Within r2SCAN-D4//ωB97X-D3(BJ), the gas-phase electron-impact dissociative ionization P(OH) + e⁻ → OH⁺ + P + 2e⁻ (remark: not checked against measurements) is found to have a thermochemical threshold energy at 0 K of 16.76 eV. Within rev-vdW-DF2, As in place of one N atom 2.1 Å below the TiN(100) surface (remark: this method missed its lab check on pure metals) is found to have a substitution energy (As taken from gaseous AsH3 minus 3/2 H2, N returned to gaseous NH3 minus 3/2 H2) of 4.64 eV. gaseous GaCl3(OH2) (name: aquatrichlorogallium) was studied in CCSD(T)//ωB97X-D3(BJ) (remark: not checked against measurements), where its vertical ionization energy equals 11.46 eV, its adiabatic ionization energy equals 10.56 eV, its vertical electron affinity equals 0.30 eV, its adiabatic electron affinity (the anion is in loosely held pieces) equals 1.45 eV and its anion vertical detachment energy (the anion is in loosely held pieces) equals 3.60 eV. One CO2 molecule in borophosphosilicate glass (BPSG) with 3 B and 2 P atoms per 14 Si atoms (Si₂₈B₆P₄O₇₅ cell) (most favorable site in one cell, center to nearest glass atom 2.71 Å before insertion, shortest contact after insertion 2.77 Å for C–O) was studied in PBE0-D3(BJ) on r2SCAN+rVV10 geometries (remark: not checked against measurements; the glass is a bond-switching model), where its solution energy (from the free gas, negative if bound) equals -0.38 eV.